## anatase TiO2 (I41/amd), Ge on Ti's site, charge 0
r2SCAN results
remark: such values missed their lab check, which had only other elements
initial-state Ti 2p binding-energy shift from the perfect crystal (mean over 2 atoms 3.0 Å from the defect's centre): -0.03 eV
initial-state Ti 2p binding-energy shift from the perfect crystal (mean over 2 atoms 3.1 Å from the defect's centre): -0.02 eV
initial-state Ti 2p binding-energy shift from the perfect crystal (mean over 4 atoms 3.7 Å from the defect's centre): -0.01 eV